MgBe2N2 (#164)
functional: r2SCAN, quasi-harmonic to first order
thermal expansion coefficient along the c axis at 300 K calculated with r2SCAN: 8.4 ×10⁻⁶ K⁻¹

Mo2GaB2 (Pmmn)
functional: r2SCAN, quasi-harmonic to first order
thermal expansion coefficient along the c axis at 300 K calculated with r2SCAN: 10.7 ×10⁻⁶ K⁻¹

Ta4BeSi3As4 (#111)
functional: r2SCAN, quasi-harmonic to first order
thermal expansion coefficient along the c axis at 300 K calculated with r2SCAN: 6.7 ×10⁻⁶ K⁻¹

Ni2ZrSb (#194)
functional: r2SCAN, quasi-harmonic to first order
thermal expansion coefficient along the c axis at 300 K calculated with r2SCAN: 17.1 ×10⁻⁶ K⁻¹